First-principles data

HSE06 run on Si vacancy near the interface of pseudomorphic Si0.5Ge0.5 on Si(001), 2.0 Å into the Si from interface 1, at a site bonded to 4 Si (remark: one site in one model) finished: net spin moment (charge state -2) = 0.00 μB, shortest distance across the vacancy, Si-Si (charge state -2) = 2.54 Å
transition-state theory on HSE06-D3(BJ)//r²SCAN+rVV10 run on amorphous TiO2 with 4.1 OH/nm², reaction O-[C3H9Si]* + MoCl5 → O-MoCl4* + [C3H9Si]Cl at a full inhibitor layer of (dimethylamino)trimethylsilane (bound by SiMe3(NMe2) + H* → SiC3H9* + C2H7N; 3.4 per nm²), less one molecule per cell,, 1.46 nm² cell, gas at 10 Pa (remark: not checked against measurements; from a constrained structure, not a true saddle; one patch of a glass that a learned potential made; the true top may be higher; with estimated vibrations) finished: Arrhenius activation energy of the reaction from the adsorbed state (400 °C) = 0.14 eV, log10 of the rate constant of the reaction from the adsorbed state in s⁻¹ (400 °C) = 12.2, log10 of the reverse rate constant in s⁻¹ (400 °C) = 9.5, log10 of the reaction probability per collision (400 °C) = -0.1
scalar-relativistic r²SCAN run on an isolated pair of neutral V and In atoms, lowest electronic state found, the interaction energy over the bare nuclei's repulsion (remark: not checked against measurements; r2SCAN's free V atom has a configuration that isn't the lowest in CCSD(T)) finished: screening function (1 Å apart) = 0.00919, screening function (1.1 Å apart) = 0.00679, screening function (1.2 Å apart) = 0.00499, screening function (1.3 Å apart) = 0.00359, screening function (1.4 Å apart) = 0.00257, screening function (1.5 Å apart) = 0.00183
r²SCAN with HSE06 band edges run on GaN, Cr_Ga defect, in the growth that favours it most, with chemical potentials relative to the elements of -0.72 eV for Cr and -0.27 eV for Ga (remark: not checked against measurements) finished: formation energy with Fermi level at valence band top (charge +2) = -0.92 eV, formation energy with Fermi level at valence band top (charge +1) = -0.63 eV, formation energy with Fermi level at valence band top (charge 0) = 1.75 eV, formation energy with Fermi level at valence band top (charge -1) = 5.04 eV, formation energy with Fermi level in mid gap = 0.98 eV
r2SCAN run on amorphous InGaZnO4 generated with a cooling rate of 270 K/ps, O atom (bonded to 1 In and 2 Ga; 2.39 Å from the defect) at an O vacancy holding one H (charge -1; as H on metal; the missing O was bonded to 1 In, 1 Ga and 1 Zn; nearest metals Zn at 1.6 Å, In at 2.0 Å, Ga at 2.5 Å, Zn at 3.1 Å and Zn at 3.5 Å) (remark: such values missed their lab check; a learned potential made the glass; it may ionize in a larger cell; metals trap two of the electrons, and in HSE06 such forms are almost never as stable as charge +1; includes a lasting rearrangement of the glass) finished: quadrupole coupling C_Q of ¹⁷O = 6.00 MHz, field-gradient asymmetry η = 0.33
ωB97M-V without VV10//ωB97X-D3(BJ) run on gaseous Ru(chd)(CO)3, name: tricarbonyl(1,3-cyclohexadiene)ruthenium (remark: not checked against measurements) finished: mean static electronic polarizability = 21.4 Å³
ωB97M-V//ωB97X-D3(BJ) run on e + SnCl3(NCO) → Cl + SnCl2(NCO)+ + 2e (dissociative ionization, gas phase) (remark: not checked against measurements) finished: thermochemical threshold energy at 0 K = 12.21 eV
r2SCAN run on hexagonal La2O3, F diffusing interstitially, path: the lowest for long-range travel within one plane, charge -1 (remark: not checked against measurements) finished: migration barrier at a hydrostatic volume change of -1.5% = 1.491 eV, migration barrier at a hydrostatic volume change of +1.5% = 1.022 eV, migration barrier at -2% biaxial strain in the (001) plane = 1.035 eV, migration barrier at +2% biaxial strain in the (001) plane = 1.411 eV, migration barrier at -1% strain under uniaxial stress along [100] in the most favourable orientation = 1.188 eV, migration barrier at +1% strain under uniaxial stress along [100] in the most favourable orientation = 1.232 eV
ωB97M-V//ωB97X-D3(BJ) run on gas-phase dissociation ZnMe(OAc)⁺ → Zn(OAc)⁺ + CH3 (remark: not checked against measurements) finished: dissociation energy at 0 K = 1.50 eV
r2SCAN run on asymmetric (2 -3 5)/(-1 0 -1) boundary between MnP-type NiSi grains misoriented by 104° with oxygen in interstitial boundary sites, site ranked 19 of 156 from the most stable by a learned potential, 0.79 solute atoms per nm² (remark: not checked against measurements; may depend on the cell's size) finished: segregation energy from its most stable site in bulk NiSi (negative if bound) = -1.22 eV
ωB97M-V//r²SCAN+rVV10 run on SiOCH model surface of methylated a-SiO2 (2.8 Si-CH3/nm², 1.4 OH/nm²), reaction O-H* + SiH(NMe2)3 → O-SiH(NMe2)2* + HNMe2 (SiH(NMe2)3 = tris(dimethylamino)silane), 1.45 nm² cell (remark: r2SCAN+rVV10 missed its lab check on barriers; a higher saddle may lie on the way; one patch of a glass that a learned potential made; the slab may have a lower form) finished: activation barrier (from the adsorbed state) = 0.48 eV, transition-state energy (relative to the separated reactants) = -0.40 eV
r²SCAN with semicore states run on amorphous GaZnO_x (Ga/Zn = 1/2), O atom (bonded to 2 Ga and 2 Zn at 1.87 to 2.17 Å), defect-free, quenched sample 2 (remark: such values missed their lab check; a learned potential made the glass) finished: quadrupole coupling C_Q of ¹⁷O = -2.61 MHz
r²SCAN+rVV10//rev-vdW-DF2 run on the reaction SiBr2I* → SiBr2* + I* on Si-terminated TaSi2(10-12) (remark: the same calculation in rev-vdW-DF2 missed its lab check) finished: activation barrier from the adsorbed reactant = 0.08 eV
r²SCAN with semicore states run on amorphous InGaZnO_x (In/Ga/Zn molar ratio 2/2/1), O atom (bonded to 1 In and 2 Ga at 1.83 to 2.17 Å), defect-free, quenched sample 6 (remark: such values missed their lab check; a learned potential made the glass) finished: quadrupole coupling C_Q of ¹⁷O = 4.82 MHz
rev-vdW-DF2 run on the reaction CO2* → CO* + O* on Si-terminated Mo3Si(110) (remark: not checked against measurements) finished: reaction energy (each species adsorbed separately) = -1.14 eV
r²SCAN + T-matrix run on Ge, Br_Ge defect, charge +1 (remark: not checked against measurements; rough, as its electronic state depends on the k-points; rough, as an atom is too loosely held to be harmonic) finished: resonant phonon-scattering frequency = 1.3 THz